Simulation summary

r2SCAN molecular dynamics gives the recoil ejection of SiH from the surface of H-terminated Si0.5Ge0.5(100)-(2×1), one H per dimer atom, with added O at 0.8 nm⁻² (kick along the outward normal to the group SiH as a whole, which has 1 Si-Si, 1 Si-Ge and 1 Si-O bonds to the surface and whose Si lies 1.38 Å below the highest atom, 1.22 nm² cell at 0 K) (remark: not checked against measurements) an estimated asymptotic outward kinetic energy of SiH for an initial recoil energy of 11.85 eV of 0.83 eV.